First-principles data

crystal  space group  case  functional  mean distance from Be to 3 O neighbours (for the defect's Be) [Å]
beta-Ga<sub>2</sub>O<sub>3</sub>  C2/m, #12  point defect Be<sub>Ga</sub>, q = 0, 4-coordinate Ga site, point group Cs  HSE06 at r2SCAN's lattice  1.620